First-principles data

PET-OMat-S (machine-learned potential) predicts that NaBe₄As₃ (space group #166) has a heat of formation of -0.21 eV atom⁻¹.
mBEEF predicts that LuSbSe (space group I4/mmm) has a volume per atom of 23.9 Å3/atom.
PET-MAD-S 1.6 (machine-learned potential) predicts that GaAl₄PAs₄ (space group #44) (6 GPa) has a volume per atom of 20.8 Å3/atom.
mBEEF predicts that LaP₂O₄I (space group #123) (remark: doubtful: it relaxed to a cell whose proportions differ from the given one's by over 8%) has a calculated Eg of 0.00 eV.
rVV10 gives Hg₃SbAs₂P₃ (space group #157) a bulk modulus K of 24 GPa.
WC predicts that Ti₂NbC₂Si (space group #186) has a mean density of states in a window of roughly ±0.4 eV centred on EF of 0.324 states/eV per atom.
MACE-MPA-0 (machine-learned potential) gives LaNiCuGa (space group R3m) (+1.5% uniaxial strain along [1-100]) a wavenumber of the lowest-lying optical phonon at the Brillouin zone centre (negative if imaginary) of 71.65 cm⁻¹.
PBEsol+D3(BJ) gives MgCdSeTe (space group #160) a heat of formation of -0.67 eV atom⁻¹.
rMGGAC predicts that Mg₂PbS₃ (space group #164) has a directionally averaged hole effective mass (harmonic mean) of 0.469 mₑ.
GGA-PBEsol predicts that lutetium disilicate (space group #227) (remark: without LO-TO splitting) has a maximum zone-center phonon frequency (no LO-TO splitting) of 789 cm⁻¹.
GGA-PBEsol predicts that ScTe (space group P63/mmc) (-0.8% biaxial strain in the (0001) plane) has a mean density of states in a window of roughly ±0.2 eV centred on EF of 0.551 states/eV per atom, an elastic strain energy of 0.700 meV per atom and a mean in-plane stress σ∥ (positive = tensile) of -0.637 GPa.
r2SCAN+D4 predicts that Ga3AlAs4 (space group Amm2) has a calculated Eg of 1.16 eV. As measured, Ga0.75Al0.25As (alloy, F-43m) has a band gap of 1.81 eV (film, 300 K, direct, reflectivity).
TASK gives LiYC (space group #216) a directionally averaged hole effective mass (harmonic mean) of 0.848 mₑ.
SCAN+rVV10 predicts that BaSrTiSe₄ (space group #11) has a directionally averaged hole effective mass (harmonic mean) of 0.827 mₑ.
r²SCAN predicts that V2TiSiC4 (space group P3m1) (+0.75% uniaxial strain along [0001]) has an average transverse strain of -0.219 %.
rMS-RPBEl gives Rh₃Pt (space group #139) a heat of formation of -0.03 eV atom⁻¹.
GGA-PBEsol predicts that ScB₃N₄ (space group #6) (remark: without LO-TO splitting) has a maximum zone-center phonon frequency (no LO-TO splitting) of 1200 cm⁻¹.
HSE gives gamma-titanium monoaluminide (space group #123) a wavenumber of the lowest-lying optical phonon at the Brillouin zone centre (negative if imaginary) of 277.3 cm⁻¹.
LDA predicts that Mn₂B₂Si (space group #65) (ε_biax = -2.4% in the (001) plane, all other strains zero) has a calculated Eg of 0.00 eV.
LDA predicts that BaAuZnGe2 (space group I4mm) has a mean density of states in a window of roughly ±0.2 eV centred on EF of 0.319 states/eV per atom.
HISS gives MgCd₂HgTe₄ (space group #111) (4 GPa) a volume per atom of 31.8 Å3/atom.
PET-OMat-S (machine-learned potential) gives HgBeZn₂S₄ (space group #160) a second-order elastic constant C44 of 26.33 GPa, a VRH Poisson's ratio of 0.311, a longitudinal sound velocity vl (polycrystalline) of 4.651 km s⁻¹, a vt (polycrystal) of 2.437 km s⁻¹ and a ΘD (elastic) of 297.9 K.
r²SCAN predicts that CdBi₃N (space group #221) has a wavenumber of the lowest-lying optical phonon at the Brillouin zone centre (negative if imaginary) of -192.6 cm⁻¹.
GGA-PBEsol gives Sn₄SSe₃ (space group #166) (-3.6% [11̄00] uniaxial strain) a wavenumber of the lowest-lying optical phonon at the Brillouin zone centre (negative if imaginary) of 33.21 cm⁻¹.